DFT results

Compound; System; Method; Remark; Result
Al(N(CH3)2)3 adsorbed on Al-terminated RuAl(100) precovered with 16.1 O per nm²; 1.61 nm² cell; rev-vdW-DF2; "the surface itself rearranges; the layer rearranges into a lower form than its reference; may include a further rebuilding of the surface"; "shortest adsorbate-surface Al-Al bond length 2.85 Å; d_min(N–Al), adsorbate N to surface Al 2.02 Å; longest intra-adsorbate Al-N bond length 2.00 Å; longest intra-adsorbate C-N bond length 1.51 Å"
AlH(EtCp) adsorbed on Al-terminated NiAl(100); -; rev-vdW-DF2; "an adsorbate's ring lies on the surface, and has nearly left its metal; some starts fell apart, so it may be short-lived"; "shortest adsorbate-surface Al-Al bond length 2.51 Å; d_min(C–Al), adsorbate C to surface Al 2.04 Å; d_min(H–Al), adsorbate H to surface Al 1.73 Å; r_max(C–C), adsorbate-internal bonds 1.57 Å; r(Al–C) within the adsorbate 1.99 Å; r(Al–H) within the adsorbate 1.78 Å"